DFT results

compound & symmetry & method & computed E_g [eV] \\
\hline
HfGeSi2N4O2 & P1, No. 1 & HSE06 & 5.16 \\